Computed values

With PBE0, we obtain for Lu2BaF8 in No. 15 a net magnetization of 0.00 μB per atom.
Calculations on Be2SbO2 in No. 14 with r²SCAN+rVV10 yield a D_calc of 3.78 g cm⁻³, an E_compound − E_competing phases of 173 meV per atom and a cohesive energy of 5.50 eV atom⁻¹.
With DFT-r2SCAN, we obtain for PbMoTeO6 in P-421m a calculated band-gap energy of 2.63 eV.
Calculations on CaRaCs2I6 in No. 14 with r²SCAN+rVV10 yield an E_form of -1.86 eV atom⁻¹.